compound	case	theory	remark	dissociation energy at 0 K [eV]
gas-phase dissociation Ge(hmds)⁺ → Ge⁺ + hmds	hmds: bis(trimethylsilyl)amido	ωB97M-V//ωB97X-D3(BJ)	not checked against measurements	5.77
gas-phase dissociation Zn(CH2SiMe3)Cl⁺ → Zn(CH2SiMe3)⁺ + Cl	-	ωB97M-V//ωB97X-D3(BJ)	not checked against measurements	2.45
cleavage of free Pd(OH)2⁺ into Pd(OH) and OH with the charge remaining on Pd(OH)	-	ωB97M-V//ωB97X-D3(BJ)	not checked against measurements	1.59
the gas-phase dissociation SiCl3(dmae)⁻ → SiCl3 + dmae⁻	dmae: 2-dimethylaminoethoxo	ωB97M-V//ωB97X-D3(BJ)	not checked against measurements	3.65
neutral loss of GeI3 from rearranged gaseous GeI4⁺ yielding I⁺	-	ωB97M-V//ωB97X-D3(BJ)	not checked against measurements	3.38
gas-phase dissociation pyrazine⁺ → C4H3N2⁺ (SMILES [c]1cnccn1) + H	-	ωB97M-V//ωB97X-D3(BJ)	not checked against measurements	3.29
the gas-phase dissociation CaBr2⁻ → CaBr⁻ + Br	-	ωB97M-V//ωB97X-D3(BJ)	not checked against measurements	4.09
fragmentation of gas-phase InH(OH)⁺ to OH⁺ and neutral InH	-	ωB97M-V//ωB97X-D3(BJ)	not checked against measurements	8.31